DFT results

Compound  Space group  Functional  Theoretical band gap E_g [eV]
Mg2Zn3S2Te3  R3m  HSE  1.61